Formula & System & Functional & Remark & C_Q(¹⁷O) [MHz] \\
\hline
amorphous InGaZnO4 (a-InGaZnO4) & O atom (bonded to 1 In and 3 Zn at 1.98 to 2.15 Å), defect-free, quenched sample 8 & LAK on r2SCAN geometries & such values missed their lab check; a learned potential made the glass & -2.40 \\